Task: estimate the HSE result for AlTaO₄ in P2/c, #13.
Answer: energy of formation -3.03 eV per atom

Q: What does r²SCAN give for the (001) surface of BaPbBr2F2 in P4mm?
A: The surface energy is 0.15 J/m².

Q: What does r²SCAN give for the (010) surface of HfTiZnN in Cmcm (slab: large)?
A: The adsorption energy of F by r2SCAN is -1.603 eV.

Task: estimate the r²SCAN result for the (112) surface of Pt2PdSi in Cmcm (remark: on (112), O next to Si, H to Pt).
Answer: barrier to splitting adsorbed H2O in r2SCAN 0.36 eV, energy of H2O's fragments side by side in r2SCAN -1.15 eV and transition-state energy for splitting H2O in r2SCAN -0.074 eV

Q: What does the study of adsorption in BEEF-vdW (on RPBE's structures) give for a (010)-oriented surface of Hf₃Zn₁₁ in Immm, #71?
A: The spread of the adsorption energy of H over BEEF-vdW's ensemble is 0.09 eV, the spread of the adsorption energy of N over BEEF-vdW's ensemble is 0.39 eV and the spread of the adsorption energy of H less that of N over BEEF-vdW's ensemble is 0.33 eV.

Q: What does r²SCAN give for NiP in Pbca?
A: The energy of formation is -0.47 eV per atom.

Task: estimate the r²SCAN result for ErYAl in Pnma, #62.
Answer: density 6.03 g/cm³, energy above competing phases 0 meV/atom and states at Fermi level 0.76 per eV per atom

Q: What does GGA-PBEsol give for Y₄GeSe₃ in I4/mmm, #139?
A: The net moment is 0.00 μB per atom.